{"formula": "Tl2NbO3F", "sg": "I4mm, no. 107", "xc": "r²SCAN+rVV10 shifted to the HSE06 gap", "RI (long-wavelength limit)": 2.28, "electronic contribution to the dielectric constant": 5.19, "n(589 nm)": 2.38, "long-wavelength Δn": 0.057, "optical birefringence at 589 nm": 0.080, "reciprocal dispersive power": 17}
{"formula": "C10H14N4O4S", "sg": "Fdd2, no. 43", "xc": "r²SCAN+rVV10", "linear pressure coefficient of Eg [meV/GPa]": -67.6, "computed ∂Eg/∂(ln V) [eV]": 1.29, "computed direct-gap volume deformation potential aV [eV]": 1.19, "bulk modulus −V(∂P/∂V) [GPa]": 19.0}
{"formula": "K2LiAlH6", "sg": "R-3m, no. 166", "xc": "HSE", "computed electronic band gap [eV]": 3.70}
{"formula": "Cu6PaO8Cl", "sg": "Fm-3m, no. 225", "xc": "r²SCAN", "CBM effective mass [m₀]": 3.60}
{"formula": "RbPuGeSe3", "sg": "P21/m, no. 11", "xc": "r²SCAN+rVV10", "formation energy per atom [eV/atom]": -1.27}
{"formula": "C6H8KN5O2", "sg": "C2/c, no. 15", "xc": "r²SCAN+rVV10", "minimum O–H interatomic distance [angstrom]": 0.98, "minimum C–H interatomic distance [angstrom]": 1.08, "N–N nearest-neighbor distance [angstrom]": 1.31, "minimum C–N interatomic distance [angstrom]": 1.34, "C–C nearest-neighbor distance [angstrom]": 1.38, "minimum K–O interatomic distance [angstrom]": 2.69}
{"formula": "RbCuNpS3", "sg": "Cmcm, no. 63", "xc": "HSE", "computed smallest direct gap [eV]": 2.02}
{"formula": "ZnGe(PO4)2", "sg": "C2/m, no. 12", "xc": "r²SCAN", "second-order elastic constant C44 [GPa]": 56.3, "second-order elastic constant C55 [GPa]": 77.9, "second-order elastic constant C66 [GPa]": 77.4, "second-order elastic constant C15 [GPa]": 46.8, "second-order elastic constant C25 [GPa]": 23.8, "second-order elastic constant C35 [GPa]": 50.4}
{"formula": "CrNi2Ir", "sg": "Pmm2, no. 25", "xc": "r²SCAN", "mean Bader effective charge QB of Cr [e]": 0.91, "mean Bader effective charge QB of Ni [e]": -0.07, "mean Bader effective charge QB of Ir [e]": -0.76}
{"formula": "PaBr3", "sg": "P-1, no. 2", "xc": "r²SCAN+rVV10", "formation energy per atom [eV/atom]": -1.55}
{"formula": "Sr2PdP", "sg": "P21/m, no. 11", "xc": "r²SCAN+rVV10", "net magnetic moment μ [μB per atom]": 0.03}
{"formula": "HfZrTiNi2Pd2As4", "sg": "Pm, no. 6", "xc": "r²SCAN", "second-order elastic constant C46 [GPa]": 0.6}
{"formula": "Sc6SbSe3", "sg": "P21/m, no. 11", "xc": "r²SCAN", "minimum Sc–Se interatomic distance [angstrom]": 2.59, "minimum Sc–Sb interatomic distance [angstrom]": 2.91}
{"formula": "NaUGeO5", "sg": "C2/c, no. 15", "xc": "r²SCAN+U", "volume [Å³/atom]": 14.8}
{"formula": "MnPt5Zn2", "sg": "I4/mmm, no. 139", "xc": "r²SCAN", "volume [Å³/atom]": 14.6}
{"formula": "Ca2Cu4AuGe3", "sg": "P-4m2", "xc": "r²SCAN", "mean Bader effective charge QB of Ca [e]": 1.43, "mean Bader effective charge QB of Cu [e]": -0.19, "mean Bader effective charge QB of Au [e]": -0.73, "mean Bader effective charge QB of Ge [e]": -0.45}